Calculated properties

Crystal, Case, Method, Remark, Core-level In 3d binding-energy shift (relative to its element's mean in the defect-free film) [eV]
low-density amorphous InGaZnO4 (5.24 g/cm³), "In atom (with a share of the trapped electrons; neighbours O at 2.08, 2.20, 2.25 and 2.32 Å; nearest metal In at 2.74 Å; 4.47 Å from the defect) at interstitial H (charge -1; as a hydroxyl; nearest metals Zn at 2.5 Å, In at 2.7 Å, In at 2.7 Å, Zn at 3.1 Å and In at 3.3 Å)", LAK ΔSCF on r2SCAN geometries, "not checked against measurements; a learned potential made the glass; it may ionize in a larger cell; metals trap two of the electrons, and in HSE06 such forms are almost never as stable as charge +1; includes a lasting rearrangement of the glass; without the cell's charged background, about 0.2 eV higher per unit of positive charge", -0.74